compound  space group  case  functional  remark  ¹⁷⁷Hf isotropic hyperfine parameter a_iso [MHz]  dipolar ¹⁷⁷Hf hyperfine coupling constant T (A∥ = a_iso + 2T) [MHz]
hafnia  Pca2_1  complex of substitutional tantalum on the hafnium site and substitutional scandium on the hafnium site, charge -1, spin 1/2, about C1 symmetry, nucleus: Hf with 7 O at 2.03 to 2.26 Å, 3.41 Å from the atom with the most spin  HSE06  hardly checked against measurements for such a metal; the electron may be partly the host's own; the isotropic part lacks core polarization  7.00  -0.29